Calculated properties

SevenNet-l3i5 (machine-learned potential) gives KScPb2O6 in Amm2 a min. optical phonon freq. at Γ (imag. as negative) of -66.91 cm⁻¹.
r²SCAN gives SnSi3Ge4 in Amm2 (+2.4% biaxial strain in the (001) plane) a longest Ge–X distance (X = first-shell neighbor) of 2.606 angstrom and an out-of-plane strain normal to (001) of -1.792 %.
GGA-PBEsol gives SnWO5 in Pmn2_1 (-1.2% [001] uniaxial strain) a volume of 14.0 Å³ per atom.
rSCAN gives ordered LiAlSi0.5Ge1.5O6 in P1 (+1.6% [100] uniaxial strain) (remark: doubtful) a direction-averaged hole mass m_h (harmonic mean) of 2.800 m0.